* amorphous InGaZnO4 of low density (5.53 g/cm³), O atom (neighbours Ga at 1.82 Å (which has 4 O), Ga at 1.86 Å (4 O), Zn at 2.02 Å (4 O); 2.41 Å from the defect) at an O vacancy (charge +2; the missing O was bonded to 3 Ga and 1 Zn; nearest metals Ga at 2.1 Å, Zn at 2.3 Å, Ga at 2.4 Å, Ga at 2.4 Å and Ga at 3.1 Å), 1 eV broadening, energy scale calibrated to ZnO's measured peak: r²SCAN with a full core hole (remark: such values missed their lab check; a learned potential made the glass) O K-edge onset energy (σ = 0.25 Mb) 532.55 eV, center of mass of the O K-edge XAS spectrum between 528 and 548 eV 538.47 eV, energy position E_max of the only O K-edge XAS maximum 535.2 eV
* diffusion of the interstitial C along the coincidence interface of RuAl(110) with O-terminated α-quartz SiO2(0001), matched at 10:6 surface cells, rotated by 0°, SiO2 strained by 1.1% and -1%: r2SCAN meta-GGA (remark: this method missed its lab check; an idealized interface; some host atoms leave their sites in the lowest form; the host has moments that may be an artifact; not relaxed in its magnetic state; the interface was relaxed in a higher electronic state) E_m along [001] 2.08 eV, E_m along [1-10] 1.58 eV, excess migration barrier over bulk for the easiest direction -0.14 eV, migration barrier in the easiest direction minus the bulk's, plus the segregation energy -0.94 eV